Simulation summary

According to PBEsol on r2SCAN geometries, Si diffusing by the vacancy mechanism in titanium trialuminide (TiAl₃) (I4/mmm) (Al-site species + V_Al pair, chemical-potential range cut off by elemental precipitation or spontaneous vacancies, stability against other compounds not imposed) (remark: the same calculation in r2SCAN missed its lab check; an upper bound; diffusion in real samples may be far faster) has a Q with thermal equilibrium vacancies (Ti-rich limit) of 2.83 eV and a Q with thermal equilibrium vacancies (Al-rich limit) of 3.37 eV.
At the LC-ωPBE-D3(BJ)/SMD//B3LYP-D4 level, aqueous Sn-O scission with F⁻ as the etching species (Sn(OH)₂F-OSn(OH)₃ cluster for SnO₂) (1 M etchant, 3 more waters treated explicitly, bond from the metal to the incoming group forms first) (remark: this method missed its lab check; the change with temperature is unreliable; the metal has fewer neighbors than in many solids, so may react far more easily than its film; the metal may hold too few waters; ωB97M-V's barriers on metals are below measured ones; forms with a further bridge, which can be much lower, were left out) shows a log10 of the pseudo-first-order Eyring rate constant per bond in s⁻¹ at 80 °C and 1 mol/L etchant of 4.7.
At the rev-vdW-DF2//r2SCAN+rVV10 level, the reaction Be (adatom) + Al (top layer) → Be (top layer) + Al (adatom) (an adatom's exchange into the top layer) on clean AlN(11-20) (1.07 nm² cell) (remark: not checked against measurements) shows a Δ_rE of -0.66 eV.
According to a mean-field microkinetic model on r2SCAN+rVV10//rev-vdW-DF2 (worse than guessing on published processes), thermal ALD of Rh on Rh(211) from Rh(CH2CHCH2)3, then HCOOH (doses: 10 Pa for 2 s then 100 Pa for 10 s, with 5 s purges) (remark: this model missed its lab check; every site acts as a step edge in the model; the precursor already loosens a ligand as it lands; the model has no sink for the precursor's carbon, so any that stays limits growth; the slab's lower magnetic state isn't used) has a lower limit of the ALD temperature window (scanned from 50 to 400 °C) of 350 °C.
According to PBEsol, m-phase Hf₀.₅Zr₀.₅O₂ with P21/c symmetry (on a (101) polar-phase template at +2% epitaxial strain, in its own energetically favored orientation, one Hf₁₆Zr₁₆O₆₄ quasirandom configuration) (remark: not checked against measurements) has an average clamped static dielectric constant of 19.7, a static permittivity normal to the film (at fixed strain, with its long axis at about 45° to the film's normal, its twofold axis in the film's plane and the normal within its obtuse angle) of 21.6, an average ion-clamped dielectric constant ε_∞ of 5.29, a lowest principal static κ at fixed strain of 17.0, a middle principal static relative permittivity at fixed strain of 19.6 and an ε_max^S (static, largest principal value) of 22.4.
At the r2SCAN+rVV10 level, the etch step CH3F(g) → CH3 (on 1 O) + F (on 2 In) (CH3F breaking its C-F bond) on pristine bixbyite In₂O₃(111) (1.78 nm² slab model) shows a fluorine–carbon separation in the transition state for the bond that breaks of 2.05 Å and a lower limit of the transition-state imaginary vibrational frequency of 544 cm⁻¹.
According to rev-vdW-DF2, Ir(cod) adsorbed on Si-terminated IrSi(011) (axes b < a < c) (cod: 1,5-cyclooctadiene) has a closest Ir(ads)–Si(surf) contact of 2.33 Å, a shortest bond from adsorbate Ir to surface Ir of 2.77 Å, a longest Ir-C bond length in the adsorbate of 2.22 Å and a longest C-C bond length in the adsorbate of 1.54 Å.
According to r2SCAN+rVV10, a surface Al atom (bonded to F and 4 O, and to N of the adsorbate; 1.7 Å below the adsorbate-free surface's top heavy atom) beside intact adsorbed NH3 on amorphous Al2O3 with 7.2 F per nm² (coverage 0.90 per nm²) (remark: one small patch, and a learned potential made the glass; the surface is metastable, as it has a lower form; a bond of the surface opens) has a bonded Al–F distance of 1.83 Å, a shortest Al–O bond length of 1.84 Å, a longest Al-O bond distance of 2.17 Å and an Al–N bond length to the adsorbate of 2.00 Å.
At the r2SCAN level, near-interface regular oxygen atom, a-HfO₂ on a-In₃GaZn₂O₈ (6.6 Å into the amorphous In3GaZn2O8 from interface 2, total charge +1, reaction: O-H → H on another O, sought towards the channel's middle) (remark: one path at one site in one model; may include a change elsewhere in the stack; only H's modes are counted; not checked against measurements) shows a ZPE correction to E_a,fwd with ordinary hydrogen (protium) of -0.125 eV, a ZPE correction to the forward barrier (D) of -0.089 eV, a ZPE correction to the reverse activation energy (H) of -0.139 eV, a change in reverse barrier height due to zero-point energy, D case of -0.098 eV, a change in reaction energy due to zero-point energy, for hydrogen of 0.014 eV and a reaction-energy shift from zero-point motion for ²H of 0.010 eV.
At the rev-vdW-DF2 on r2SCAN+rVV10 geometries level, 1H-MoS₂ monolayer, free-standing, with one top-side S point vacancy and one Cr atom (remark: the same calculation in r2SCAN+rVV10 missed its lab check) shows an E_ads at the most favorable site, referenced to the isolated atom, positive for binding of 2.92 eV, a relative energy of the permeation transition state (reference: isolated atom) of 0.01 eV, a most favorable site energy, adatom on the perfect sheet as reference of -1.54 eV and an energy difference between the penetration transition state and an adatom on the pristine sheet, positive if the transition state is higher of 1.39 eV.
At the rev-vdW-DF2 level, the band of the skeletal bend at Al bonded to four N (mixed with the rock of CH3 bonded to Al and Si; symmetric Si-C stretch of CH3 bonded to Si; the higher in wavenumber of 2 such; one mode per cell) at the reacting site after the step SiMe3(NMe2) → SiMe3* + NMe2* on bare AlN(10-10) (A_cell = 0.9 nm²) (remark: the product may have lower forms; less sure, as it couples to atoms that were held) shows a harmonic normal-mode frequency of 663 cm⁻¹.
According to r2SCAN-D4//ωB97X-D3(BJ), the gas-phase dissociative ionization e⁻ + Mg(tBu)Cl → MgCl + tBu⁺ + 2 e⁻ (remark: not checked against measurements) has a reaction threshold energy from thermochemistry at 0 K of 8.46 eV.
According to r2SCAN on r2SCAN+rVV10 geometries, a T-phase (P42/nmc) HfO₂ (112) film with 16 layers of metal ions and vacuum on both sides (indexed with a = 3.6 Å, b = 3.6 Å, c = 5.2 Å, no adsorbates, symmetry imposed) (remark: not checked against measurements; keeps its phase only while its symmetry is held) has a γ_surf (mean of both faces) of 1.84 J/m2, an energy measured from that of the bulk P21/c monoclinic structure of 408.3 meV per cation and a vacuum-level difference ΔE_vac between the two sides (absolute value) of 0.00 eV.
At the transition-state theory on HSE06-D3(BJ)//r2SCAN+rVV10 level, the reaction O-H* + HfCl4 → O-HfCl3* + HCl at a full inhibitor layer of ethanol (bound by EtOH + OH* → C2H5O* + H2O; 4.5 per nm²), less one molecule per cell, on hydroxylated m-ZrO₂(1̄11) with 4.5 × 10¹⁴ bridging OH/cm² (supercell area 1.33 nm², p_gas = 10 Pa) (remark: not checked against measurements; from a constrained structure, not a true saddle; the true top may be higher; with estimated vibrations) shows an activation energy for reaction out of the adsorbed state from the Arrhenius equation at 250 °C of 0.58 eV, a log10 of the surface reaction rate constant relative to the adsorbed state, k in s⁻¹, T = 250 °C of 7.5 and a log10 γ (γ = reaction probability per collision) at 250 °C of 0.0.
According to transition-state theory on optB88-vdW//r2SCAN+rVV10 (no better than guessing on published processes), the initial uptake of bis(ethylcyclopentadienyl)ruthenium after the inhibitor N,N-dimethylaniline (100 Pa; a full layer wherever it stays) on bare Ru(0001) versus methylated amorphous SiO₂ (a model of SiOCH), with 2.8 Si-CH₃ and 1.4 OH per nm² (precursor pressure of 10 Pa) (remark: r2SCAN+rVV10 missed its lab check on sticking probabilities; first steps on ideal surfaces, not a film's selectivity; one patch of a glass that a learned potential made; the slab may have a lower form; this approach missed its lab check on selectivity; uptake on Ru(0001) is rough; uptake on SiOCH may be too high) has a log10 of the Ru(0001)/SiOCH uptake rate ratio at 250 °C of 3.8 and a log10 of the Ru(0001)/SiOCH uptake rate ratio at 350 °C of 2.3.
At the ωB97M-V//PBE0-D3(BJ) level, gaseous TiH3 shows a multiplicity (2S + 1) of the ground state of 2.
At the ωB97M-V//ωB97X-D3(BJ) level, gaseous Ni(CO)4 (name: tetracarbonylnickel) (remark: unsure, as CCSD(T) disagrees; the double hybrid and the other functionals disagree; may be wrong, to judge by measurements) shows a first adiabatic ionization energy of 7.74 eV.
According to ωB97M(2)//ωB97M-V, the gas-phase reaction Mo(NMe2)6 → MoH(NMe2)5 + MeN=CH2 (remark: not checked against measurements) has a one-step activation enthalpy at 298 K of 248.8 kJ/mol.
According to LAK on r2SCAN geometries, a Ga atom (neighbours O at 1.89, 1.97, 1.97 and 2.06 Å; H at 1.64 Å; nearest metal Ga at 3.02 Å; 1.64 Å from the defect) at interstitial H (charge -1; as H on metal; nearest metals Ga at 1.6 Å, Zn at 1.8 Å, Ga at 3.0 Å, Ga at 3.3 Å and Zn at 3.4 Å) in amorphous InGaZnO_x (In/Ga/Zn molar ratio 1/3/2) (remark: such values missed their lab check; a learned potential made the glass; usually not the lowest form at this charge; the sign means little, as η is near 1) has a quadrupole interaction constant C_Q of the ⁷¹Ga nucleus of -15.4 MHz and an EFG tensor asymmetry of 0.90.
According to PBE0-D3(BJ)//ωB97X-D3(BJ), the gas-phase dissociative ionization e⁻ + Zn(Me-amd)2 → Zn(Me-amd) + Me-amd⁺ (rearranged) + 2 e⁻ (Me-amd: N,N'-dimethylacetamidinato) (remark: not checked against measurements) has a reaction threshold energy from thermochemistry at 0 K of 11.76 eV.
At the transition-state theory on r2SCAN+rVV10 level, the reaction Ru(chd)(CO)3 → Ru(chd)(CO)2* + CO* (Ru(chd)(CO)3 = tricarbonyl(1,3-cyclohexadiene)ruthenium) at a full inhibitor layer of butylphosphonic acid (bound by BuPO3H2 → PC4H10O3* + ½ H2; 5.6 per nm²) on TiN (100), bare (supercell area 1.78 nm², p_gas = 10 Pa) (remark: not checked against measurements; a surface atom is drawn up, over an unknown barrier; from a constrained structure, not a true saddle; its electronic state is in doubt; with estimated vibrations) shows a log10 of the prefactor of the reaction from the adsorbed state in s⁻¹ at 250 °C of 11.3 and a log10 of the surface reaction rate constant relative to the adsorbed state, k in s⁻¹, T = 250 °C of -72.2.
At the ωB97X-D3(BJ) level, gaseous PCl2(OiPr)⁻ (doublet, anion of: dichloro(isopropoxy)phosphine) shows a shortest central atom–ligand distance d(P–Cl) of 2.365 Å, a longest P(center)–Cl(ligand) distance of 2.470 Å, an interatomic distance d(P-O) of 1.618 Å, a θ_Cl-P-Cl of 161 °, a smallest Cl–P–O valence angle of 91 ° and a ∠(Cl–P–O)_max of 94 °.
According to r2SCAN, ZrO₂ in the polar orthorhombic Pca2_1 structure with Y replacing 6.25% and Ge replacing 3.12% of the cations, charge-balanced by vacancies on 1.56% of the O sites (stress-free, one Zr₂₉Y₂GeO₆₃ SQS, most favourable unconstrained ferroelectric reversal path identified in a cell of 32 f.u.) (remark: not checked against measurements) has a transition-state energy for polarization switching, relative to the initial polar state of 24.9 meV per formula unit.
At the HSE06-D3(BJ)//r2SCAN+rVV10 with a ωB97M-V cluster correction level, the reaction Si-H* + SiH2(NEt2)2 → Si-SiH2(NEt2)* + HNEt2 (ligand exchange on a hydrogen-ended surface) on H-terminated Si(111) (one H per surface Si atom) (lateral cell size 1.15 nm²) (remark: not checked against measurements) shows a ΔE‡ relative to the adsorbed reactants of 1.15 eV, an energy of the transition state with respect to the infinitely separated reactants of 0.46 eV, a reverse energy barrier from the product state before desorption of 0.65 eV and an overall energy barrier including desorption (largest rise from any state to a subsequent one) of 1.15 eV.